formula	system	method	remark	result
the aqueous equilibrium [Ge(OH)4] + C2H6O2 ⇌ [Ge(C2H5O2)(OH)3] + H2O	ligand, in any protonation state: ethylene glycol	DLPNO-CCSD(T)/CBS//B3LYP-D4 plus ωB97M-V/SMD solvation with no outer waters	not checked against measurements, and ωB97M-V/SMD's mean absolute error on binding constants is 8.1 log units	base-10 logarithm of the equilibrium constant at 25 °C -1.8
aqueous reaction in which H<sub>2</sub>O<sub>2</sub> oxidizes the silicon–silicon bond of Si(OH)F-Si on an edge of the hydrogen-capped ten-silicon cage representing the silicon (100) face	with 3 extra water molecules treated explicitly, 1 mol L⁻¹ etchant, oxidation via a multistep mechanism	ωB97M-V/C-PCM//B3LYP-D4	this method missed its lab check; in ωB97M-V/SMD it lies below a neighboring minimum, so is no barrier from that side	ΔG<sub>TS1</sub> referenced to the separate reactants (Si–O bond making and H transfer, T = 25 °C) 45.7 kJ mol⁻¹
NH2NH adsorbed on Mo(110) precovered with 1.7 PhEt per nm²	1.75 nm² cell, PhEt: ethylbenzene	rev-vdW-DF2	the search may have missed a lower arrangement of the layer	shortest N-Mo distance (adsorbate N, surface Mo) 2.17 angstrom; nitrogen–hydrogen bond length in the adsorbate 1.03 angstrom; N–N bond distance in the adsorbate 1.46 angstrom
gallium zinc oxide (amorphous, 5 Ga per 1 Zn)	Ga atom (neighbours O at 1.90, 1.90, 1.94, 1.95 and 2.00 Å; nearest metal Ga at 2.98 Å; 4.97 Å from the defect) at an O vacancy (charge +1; the missing O was bonded to 1 Ga and 2 Zn; nearest metals Ga at 1.9 Å, Zn at 2.3 Å, Zn at 2.5 Å, Ga at 3.3 Å and Ga at 3.5 Å)	LAK on r²SCAN geometries	not checked against measurements; a learned potential made the glass; the isotropic part lacks core polarization; this form is never the stable one in HSE06	isotropic average Tr(A)/3 of the ⁶⁹Ga hyperfine tensor 72.7 MHz; smallest-magnitude principal value of the ⁶⁹Ga hyperfine tensor 70.1 MHz; ⁶⁹Ga hyperfine tensor eigenvalue of second-largest magnitude 70.3 MHz; principal value of A(⁶⁹Ga) with the largest magnitude 77.6 MHz